Within LAK on r2SCAN geometries, an O atom (bonded to 1 Ga and 2 Zn; 3.78 Å from the defect) at an O vacancy holding two H (charge +2; as one H on metal and a hydroxyl; the missing O was bonded to 3 In; nearest metals In at 2.0 Å, In at 2.1 Å, In at 2.3 Å, Zn at 3.1 Å and In at 3.2 Å) in amorphous InGaZnO4 (remark: such values missed their lab check; a learned potential made the glass) is found to have a ¹⁷O quadrupolar coupling constant C_Q of 4.33 MHz.